[vdW-DF2] BH3/c-TaN(100), clean surface, distorted, non-dissociative adsorption, θ = 0.65 nm⁻² (remark: the same calculation in r2SCAN+rVV10 missed its lab check; the clean slab has a lower form in this method; the thin slab distorts; the surface is metastable, as it has a lower form): adsorption energy relative to ½ B2H6 = -1.23 eV
[HSE06-D3(BJ) on r²SCAN+rVV10 geometries] isolated HF molecule on an unsupported h-BN monolayer containing a 13-atom pore (three rings around one B) with one H on each of the 9 rim atoms (remark: r2SCAN+rVV10 missed its lab check on the few such cases measured): adsorption energy E_ads in the physisorbed state (negative when bound) = -0.270 eV
[rev-vdW-DF2] atomic O on the ferromagnetic Ni(100) surface, 1.8 O atoms/nm², most stable site (remark: this method missed its lab check on pure metals): energy of adsorption per O atom from H2O gas with release of H2 gas (negative for an exothermic process) = -0.42 eV
[r²SCAN+rVV10 on rescaled rev-vdW-DF2 geometries] atomic silicon on W(100), lowest-energy site at a coverage of 1.2 Si/nm² (remark: the same calculation in rev-vdW-DF2 missed its lab check on pure metals): adsorption energy of Si from solid Si, negative for exothermic adsorption = -2.34 eV
[HSE06-D3(BJ) on r²SCAN+rVV10 geometries] one Ne atom on free-standing monolayer 1H-MoS2 with a hole of one ring (three Mo and three S columns) (remark: r2SCAN+rVV10 missed its lab check on the few such cases measured; the empty sheet may be in a higher spin state): adsorption energy E_ads in the physisorbed state (negative when bound) = -0.077 eV
[rev-vdW-DF2] atomic S on the Mo/Si-terminated tetragonal MoSi2(110) surface, 1.9 S atoms/nm², most stable site (remark: this method missed its lab check on pure metals): energy of adsorption per S atom from H2S gas with release of H2 gas (negative for an exothermic process) = -2.10 eV